When a (01-12)-oriented surface of Mo2ZnBaO8 (P-3m1) (terminated by 2 O over O, from the bulk band edges) is calculated with r2SCAN meta-GGA, the ionization energy is 7.92 eV.
We ran r²SCAN+rVV10 on the (201) surface of BiSbS3 (Pnma) (ending in S over Bi, from the bulk band edges) and found that its ionization energy is 5.67 eV.
When a (100)-oriented surface of Sc2BaSi3O10 (P21/m) (terminated by 2 O over O, from the bulk band edges) is calculated with HSE06 hybrid DFT, the ionization energy is 7.64 eV.
When the (112) surface of Rb3Mn2Cl7 (I4/mmm) (ending in Rb over Cl and 2 Cl, from the bulk band edges) is calculated with HSE06 hybrid DFT, the ionization energy is 6.63 eV.
We ran HSE06 hybrid DFT on a (-113)-oriented surface of ZrBa4N4 (P-1) (terminated by N (out of Ba2ZrN2) over Ba (out of BaN), N (out of BaN), Ba2ZrN (out of Ba2ZrN2) and BaN, from the bulk band edges) and found that its ionization energy is 2.67 eV.
We ran r2SCAN meta-GGA on the (100) surface of K2Y4Cu4Se9 (C2/m) (ending in half a plane of Se over K, from the bulk band edges) and found that its ionization energy is 4.21 eV.
When the (201) surface of SrGe2F6 (C2/m) (ending in F over GeF2, from the bulk band edges) is calculated with HSE06 hybrid DFT, the ionization energy is 7.00 eV.
We ran HSE06 hybrid DFT on a (103)-oriented surface of Ta2La2SrN6 (I4/mmm) (terminated by N over La and N, from the bulk band edges) and found that its ionization energy is 3.42 eV.
When a (0001)-oriented surface of MoCaF6 (R-3) (terminated by Ca over 3 F, from the bulk band edges) is calculated with r²SCAN+U, the ionization energy is 7.59 eV.
When a (101)-oriented surface of MnPr2BaS5 (I4/mcm) (terminated by half a plane of S over S and Pr, from the bulk band edges) is calculated with r2SCAN meta-GGA (remark: 4f levels left out), the ionization energy is 5.48 eV.
When a (100)-oriented surface of NiAgF5 (C2/c) (terminated by F over F and AgNiF, from the bulk band edges) is calculated with HSE06 hybrid DFT, the ionization energy is 9.01 eV.
When a (101)-oriented surface of RuNiHf2Sb2 (I-42d) (terminated by Ni over HfSb and Ni, from the bulk band edges) is calculated with HSE06 hybrid DFT, the ionization energy is 3.99 eV.
We ran r2SCAN meta-GGA on the (100) surface of monoclinic ScOF (P21/c) (ending in F over Sc, from the bulk band edges) and found that its ionization energy is 7.91 eV.
We ran r2SCAN meta-GGA on a (110)-oriented surface of Ba2O2F2 (C2/m) (terminated by BaF over O, from the bulk band edges) and found that its ionization energy is 2.84 eV.
We ran HSE06 hybrid DFT on a (110)-oriented surface of Ruddlesden-Popper ZrBa2S4 (terminated by half a plane of S over Ba2ZrS2, from the bulk band edges) and found that its ionization energy is 6.15 eV.
When a (001)-oriented surface of RhSr8Si2O14 (C2) (terminated by SrO over O, from the bulk band edges) is calculated with HSE06 hybrid DFT, the ionization energy is 4.39 eV.
When the (110) surface of In2ZrF6 (C2/m) (ending in In over F, from the bulk band edges) is calculated with HSE06 hybrid DFT, the ionization energy is 5.78 eV.
We ran r2SCAN meta-GGA on a (100)-oriented surface of RuInBa2O6 (Fm-3m) (terminated by O over 2 Ba, from the bulk band edges) and found that its ionization energy is 3.31 eV.
We ran HSE06 hybrid DFT on a (11-1)-oriented surface of HgCu2SiTe3Se (Cm) (terminated by half a plane of Hg over Te, from the bulk band edges) and found that its ionization energy is 4.81 eV.
When the (100) surface of Zn2Sn2SbP3 (C2) (ending in half a plane of SbP over Sn, from the bulk band edges) is calculated with r²SCAN+rVV10, the ionization energy is 5.03 eV.
We ran HSE06 hybrid DFT on a (100)-oriented surface of Tl4S3 (P21/c) (terminated by S over 2 Tl, from the bulk band edges) and found that its ionization energy is 4.52 eV.
When a (001)-oriented surface of Ga2Ag2Te3S (C2) (terminated by Te over Ga, from the bulk band edges) is calculated with r²SCAN+rVV10, the ionization energy is 5.38 eV.
We ran r²SCAN+U on the (001) surface of BaMoO3 (C2221) (ending in Mo over BaO3, from the bulk band edges) and found that its ionization energy is 4.76 eV.
We ran r2SCAN meta-GGA on a (110)-oriented surface of GaLiNa2As2 (Cmce) (terminated by Na over As and Ga, from the bulk band edges) and found that its ionization energy is 4.16 eV.
When a (11-1)-oriented surface of FeO (ferrous oxide) (C2/c) (terminated by O over 2 Fe, from the bulk band edges) is calculated with HSE06 hybrid DFT, the ionization energy is 5.94 eV.
We ran HSE06 hybrid DFT on the (100) surface of Sr2GaWO6 (P21/c) (ending in half a plane of Ga over O, from the bulk band edges) and found that its ionization energy is 3.70 eV.
When a (100)-oriented surface of Sn3Ba4O10 (I4/mmm) (terminated by Sn3Ba4O10 over Sn3Ba4O10, from the bulk band edges) is calculated with HSE06 hybrid DFT, the ionization energy is 5.56 eV.
We ran HSE06 hybrid DFT on a (10-11)-oriented surface of AgCSO3F3 (silver trifluoromethanesulfonate) (R-3) (terminated by F over O (out of AgO), F, C (out of CF), S, O, F (out of CF), O, Ag (out of AgO) and F, from the bulk band edges) and found that its ionization energy is 9.36 eV.
We ran r²SCAN+U on a (010)-oriented surface of NiNd2BaO5 (Immm) (terminated by 2 O over BaNd2NiO, from the bulk band edges) (remark: 4f levels left out) and found that its ionization energy is 5.43 eV.
When a (100)-oriented surface of AlYGeO5 (Pbam) (terminated by 2 O over Ge, 2 O, Y and Al2O2, from the bulk band edges) is calculated with r2SCAN meta-GGA, the ionization energy is 8.00 eV.
We ran HSE06 hybrid DFT on a (11-1)-oriented surface of Ag2GeTe3 (Cc) (terminated by Te over Te and AgGe, from the bulk band edges) and found that its ionization energy is 5.12 eV.
We ran r2SCAN meta-GGA on a (010)-oriented surface of CaTiO3 (calcium titanium oxide) (Cmcm) (terminated by O over Ti2O2, from the bulk band edges) and found that its ionization energy is 6.73 eV.